gaseous RuH(OH)F4 | ωB97M-V//ωB97X-V (remark: spin-contaminated; a species has a lower, rearranged form) | multiplicity of the most stable spin state 3